First-principles data

r²SCAN gives cubic Pt3Ga7 in Im-3m a 1D u_rms(Pt) at 0 K of 0.030 Å and a 1D u_rms(Ga) at 0 K of 0.045 Å.
r²SCAN gives cubic calcium nitride a 1D u_rms(Ca) at 0 K of 0.048 Å and a 1D u_rms(N) at 0 K of 0.062 Å.
r²SCAN predicts that hexagonal Zr2Fe3Ge in P63/mmc has a 1D u_rms(Zr) at 0 K of 0.035 Å, a 1D u_rms(Fe) at 0 K of 0.039 Å and a 1D u_rms(Ge) at 0 K of 0.037 Å.
r²SCAN gives phi-AgIn2 a 1D u_rms(Ag) at 0 K of 0.047 Å and a 1D u_rms(In) at 0 K of 0.049 Å.
r2SCAN+U predicts that hexagonal Zn2Mo3O8 in P63mc has a 1D u_rms(Zn) at 0 K of 0.040 Å, a 1D u_rms(Mo) at 0 K of 0.030 Å and a 1D u_rms(O) at 0 K of 0.052 Å.
r²SCAN predicts that trigonal GeSi7O16 in P3121 has a 1D u_rms(Ge) at 0 K of 0.037 Å, a 1D u_rms(Si) at 0 K of 0.042 Å and a 1D u_rms(O) at 0 K of 0.060 Å.
r²SCAN predicts that ScAuSi in P-6m2 has a 1D u_rms(Sc) at 0 K of 0.046 Å, a 1D u_rms(Au) at 0 K of 0.031 Å and a 1D u_rms(Si) at 0 K of 0.050 Å.
r2SCAN+U predicts that rhombohedral Cu3Ni(OH)6Cl2 in R-3m has a 1D u_rms(Cu) at 0 K of 0.044 Å, a 1D u_rms(Ni) at 0 K of 0.042 Å, a 1D u_rms(O) at 0 K of 0.057 Å, a 1D u_rms(H) at 0 K of 0.130 Å and a 1D u_rms(Cl) at 0 K of 0.059 Å.
r2SCAN+rVV10 gives triclinic Rb4In2S5 in P-1 a 1D u_rms(Rb) at 0 K of 0.060 Å, a 1D u_rms(In) at 0 K of 0.043 Å and a 1D u_rms(S) at 0 K of 0.063 Å.
r²SCAN gives tetragonal RbK2Zn2F7 in I4/mmm a 1D u_rms(Rb) at 0 K of 0.045 Å, a 1D u_rms(K) at 0 K of 0.060 Å, a 1D u_rms(Zn) at 0 K of 0.041 Å and a 1D u_rms(F) at 0 K of 0.068 Å.
r2SCAN+rVV10 gives tetragonal Rb2(N3)I in P4/mbm a 1D u_rms(Rb) at 0 K of 0.055 Å, a 1D u_rms(N) at 0 K of 0.075 Å and a 1D u_rms(I) at 0 K of 0.049 Å.
r²SCAN gives Zn2GeSiN4 in I-42m a 1D u_rms(Zn) at 0 K of 0.039 Å, a 1D u_rms(Ge) at 0 K of 0.033 Å, a 1D u_rms(Si) at 0 K of 0.039 Å and a 1D u_rms(N) at 0 K of 0.048 Å.
r²SCAN predicts that orthorhombic CaGa2Se2S2 in Cccm has a 1D u_rms(Ca) at 0 K of 0.063 Å, a 1D u_rms(Ga) at 0 K of 0.044 Å, a 1D u_rms(Se) at 0 K of 0.044 Å and a 1D u_rms(S) at 0 K of 0.055 Å.
r²SCAN predicts that monoclinic BaCa(HPO4)2 in P21/c has a 1D u_rms(Ba) at 0 K of 0.039 Å, a 1D u_rms(Ca) at 0 K of 0.050 Å, a 1D u_rms(H) at 0 K of 0.122 Å, a 1D u_rms(P) at 0 K of 0.043 Å and a 1D u_rms(O) at 0 K of 0.063 Å.
r²SCAN predicts that Cu3Au-type TaIr3 has a 1D u_rms(Ta) at 0 K of 0.026 Å and a 1D u_rms(Ir) at 0 K of 0.025 Å.
r²SCAN predicts that Cs2Al2Sb2O7 in P-3m1 has a 1D u_rms(Cs) at 0 K of 0.044 Å, a 1D u_rms(Al) at 0 K of 0.046 Å, a 1D u_rms(Sb) at 0 K of 0.038 Å and a 1D u_rms(O) at 0 K of 0.064 Å.